Mg5Zn2O7 (C2/m, monoclinic) by r2SCAN -> static dielectric constant κ 13